DFT results

Al-doped 4H-SiC (N_Al = 10^18.95 cm⁻³, T_growth = 1900 °C, anion share = 1) by HSE06 defect energies in mass action => log₁₀ of the valence-band hole concentration in cm⁻³ 17.78, common logarithm of the compensating charge per cubic centimetre 14.16, thermodynamic supersaturation -0.798 eV